Task: estimate the PET-OMAD-S (machine-learned potential) result for an isolated sheet of ordered HfSe0.25S1.75 (remark: doubtful: the cell and its end members may not have kept one structure).
Answer: mixing energy relative to isostructural HfSe2 and HfS2 sheets -0.323 meV atom⁻¹

Task: estimate the revPBE result for an isolated sheet of Hf3SSe5 (remark: doubtful: it includes the strain energy of another functional's geometry).
Answer: mixing energy relative to isostructural HfSe2 and HfS2 sheets 0.048 meV atom⁻¹

Task: estimate the TPSS result for an isolated sheet of ordered HfSe0.75S1.25 (remark: doubtful: it includes the strain energy of another functional's geometry).
Answer: mixing energy relative to isostructural HfSe2 and HfS2 sheets 1.136 meV atom⁻¹